Ba2Zn3As2O2 in I4/mmm | r²SCAN | distance to the next valence band 0.00 eV
ZnLiCsPo$_2$ in I$\bar{4}$m2 | r²SCAN+rVV10 | distance to the next valence band 0.00 eV
C16H13Br2ClN2O3 in P21 | r²SCAN+rVV10 | distance to the next valence band 0.00 eV
ordered Ba$_{0.8}$Sr$_{0.2}$Te in R$\bar{3}$m | r²SCAN+rVV10 | distance to the next valence band 0.00 eV
NaRb$_5$F$_6$ in C2/m | r²SCAN | distance to the next valence band 0.00 eV
C$_6$H$_8$CuIN$_2$ in P2$_1$/c | r²SCAN+rVV10 | distance to the next valence band 0.00 eV
Zn$_2$Si$_2$AsP$_3$ in C2 | r²SCAN | distance to the next valence band 0.07 eV
YPbTlBr$_6$ in P$\bar{3}$1c | r²SCAN+rVV10 | distance to the next valence band 0.15 eV